Relaxed structures from a DFT study of Ru(tmm)(CO)3 adsorbed on Al-terminated RuAl(100) precovered with 14.9 Al per nm²

They can include metastable forms and reference structures, such as a clean host or a free molecule. Learned potentials proposed many of the starting structures, and made any amorphous part.

A slab (Al96C7H6O3Ru55), relaxed in rev-vdW-DF2 with the first 72 atoms held:
167
Lattice="12.6974 0 0 0 12.6974 0 0 0 30" pbc="T T F"
Al 0 0 6
Al 4.233 0 6
Al 8.465 0 6
Al 2.116 2.116 6
Al 6.349 2.116 6
Al 10.581 2.116 6
Al 0 4.233 6
Al 4.233 4.233 6
Al 8.465 4.233 6
Al 2.116 6.349 6
Al 6.349 6.349 6
Al 10.581 6.349 6
Al 0 8.465 6
Al 4.233 8.465 6
Al 8.465 8.465 6
Al 2.116 10.581 6
Al 6.349 10.581 6
Al 10.581 10.581 6
Ru 2.116 0 7.496
Ru 6.349 0 7.496
Ru 10.581 0 7.496
Ru 0 2.116 7.496
Ru 4.233 2.116 7.496
Ru 8.465 2.116 7.496
Ru 2.116 4.233 7.496
Ru 6.349 4.233 7.496
Ru 10.581 4.233 7.496
Ru 0 6.349 7.496
Ru 4.233 6.349 7.496
Ru 8.465 6.349 7.496
Ru 2.116 8.465 7.496
Ru 6.349 8.465 7.496
Ru 10.581 8.465 7.496
Ru 0 10.581 7.496
Ru 4.233 10.581 7.496
Ru 8.465 10.581 7.496
Al 0 0 8.993
Al 4.233 0 8.993
Al 8.465 0 8.993
Al 2.116 2.116 8.993
Al 6.349 2.116 8.993
Al 10.581 2.116 8.993
Al 0 4.233 8.993
Al 4.233 4.233 8.993
Al 8.465 4.233 8.993
Al 2.116 6.349 8.993
Al 6.349 6.349 8.993
Al 10.581 6.349 8.993
Al 0 8.465 8.993
Al 4.233 8.465 8.993
Al 8.465 8.465 8.993
Al 2.116 10.581 8.993
Al 6.349 10.581 8.993
Al 10.581 10.581 8.993
Ru 2.116 0 10.489
Ru 6.349 0 10.489
Ru 10.581 0 10.489
Ru 0 2.116 10.489
Ru 4.233 2.116 10.489
Ru 8.465 2.116 10.489
Ru 2.116 4.233 10.489
Ru 6.349 4.233 10.489
Ru 10.581 4.233 10.489
Ru 0 6.349 10.489
Ru 4.233 6.349 10.489
Ru 8.465 6.349 10.489
Ru 2.116 8.465 10.489
Ru 6.349 8.465 10.489
Ru 10.581 8.465 10.489
Ru 0 10.581 10.489
Ru 4.233 10.581 10.489
Ru 8.465 10.581 10.489
Al 10.611 2.104 11.937
Al 12.69 4.215 11.937
Al 2.124 6.343 11.934
Al 4.234 8.444 11.925
Al 12.683 8.47 11.947
Al 2.097 10.588 11.933
Al 6.378 10.592 11.938
Al 4.236 0.037 11.96
Al 2.137 2.101 11.976
Al 6.306 2.144 11.981
Al 4.258 4.21 11.983
Al 8.432 4.284 11.963
Al 6.36 6.323 11.976
Al 10.56 6.354 11.959
Al 8.482 8.476 11.976
Al 10.576 10.573 11.977
Al 0.001 12.691 11.963
Al 8.474 12.675 11.955
Ru 8.479 2.151 13.378
Ru 4.233 10.564 13.414
Ru 2.11 0.005 13.525
Ru 6.369 0.025 13.527
Ru 12.693 2.098 13.538
Ru 2.139 4.22 13.458
Ru 10.56 4.208 13.506
Ru 4.242 6.345 13.512
Ru 12.694 6.328 13.473
Ru 2.123 8.446 13.463
Ru 6.352 8.444 13.466
Ru 0.001 10.574 13.537
Ru 10.599 12.681 13.544
Ru 8.455 6.374 13.586
Ru 10.579 8.469 13.566
Ru 8.478 10.605 13.595
Ru 4.255 2.116 13.717
Ru 6.308 4.264 13.663
Al 0.039 4.237 14.714
Al 2.151 10.549 14.726
Al 6.3 10.546 14.695
Al 4.239 12.596 14.742
Al 8.484 0.127 14.801
Al 10.5 2.107 14.773
Al 8.475 4.212 14.827
Al 2.106 6.34 14.761
Al 10.617 6.301 14.757
Al 0.042 8.424 14.757
Al 4.232 8.477 14.752
Al 2.054 2.141 14.863
Al 6.543 2.084 14.854
Al 4.116 4.293 14.94
Al 6.324 6.448 14.949
Al 8.427 8.504 14.874
Al 10.611 10.577 14.901
Al 0.016 12.674 14.87
Al 6.349 4.126 16.352
Al 4.212 1.965 16.521
Al 10.535 0.093 16.629
Al 12.582 2.193 16.61
Al 10.827 4.183 16.592
Al 12.652 6.333 16.621
Al 8.709 6.374 16.57
Al 10.729 8.32 16.615
Al 2.13 8.486 16.578
Al 4.178 10.584 16.585
Al 8.359 10.742 16.597
Al 6.352 12.432 16.55
Al 2.252 12.563 16.61
Al 0.197 10.419 16.676
Al 1.876 4.472 16.829
Al 3.935 6.537 16.831
Al 6.169 8.824 16.804
C 6.704 2.219 17.042
C 8.267 4.49 17.118
O 5.667 1.193 17.437
Al 8.605 1.781 17.549
O 9.343 3.516 17.455
Al 6.415 6.45 17.904
Al 4.185 4.13 18.137
Al 2.09 2.108 18.173
Al 8.48 8.516 18.175
Al 10.625 10.537 18.17
Al 0.06 12.65 18.233
Ru 6.688 4.021 18.769
C 8.493 1.316 19.495
H 7.966 0.358 19.618
H 9.495 1.233 19.939
H 5.749 1.558 19.931
H 9.399 3.829 20.008
C 6.127 5.279 20.039
C 7.734 2.447 20.093
C 6.298 2.443 20.266
C 8.362 3.695 20.326
O 5.764 5.901 20.962
H 5.888 2.912 21.163
H 8.045 4.32 21.16
